First-principles data

## tetragonal SrPbS2 (space group P4/mmm, no. 123)
PBE0-1/3 results
remark: doubtful: it includes the strain energy of another functional's geometry
mixing enthalpy with respect to Fm-3m PbS and Fm-3m SrS: -21.52 meV/atom